Calculated properties

With r²SCAN+rVV10, we obtain for Pb3SnS4 [Amm2] a cell parameter a of 8.405 Å, a b-axis lattice constant of 4.113 Å, a length of lattice vector c of 11.71 Å, a density ρ of 7.127 g/cm3, a ⟨d_NN⟩ of 2.658 Å and a smallest first-neighbour distance of lead of 2.670 Å.
With DFT (PBEsol), we obtain for Na2RuCl6 [R-3] a theoretical electronic band gap of 0.0 eV.
Calculations on Ge2As2Te5 [P-3m1] with rVV10 yield a mean atomic volume of 29 Å^3/atom.
With hybrid DFT (HSE06), we obtain for CsTlCu2Br2Cl2 [C2] (remark: doubtful: it relaxed to a cell whose proportions differ from the given one's by over 8%) a mean atomic volume of 36 Å^3/atom.
Calculations on Mg2CdZnSe4 [P-4m2] (+1% biaxial strain parallel to (110)) with hybrid DFT (HSE06) yield a theoretical electronic band gap of 2.6 eV.
With BEEF-vdW, we obtain for Rh2Sn3Ge [Fmm2] a heat of formation of -0.3 eV per atom.
Calculations on Ti2TaCu3 [Pmmm] with MACE-MPA-0 (machine-learned potential) yield a mean atomic volume of 15 Å^3/atom.
With MS-B86bl, we obtain for MgScCu2 [P63/mmc] a N(E) within ~0.2 eV of E_F of 0.720 states/eV per atom.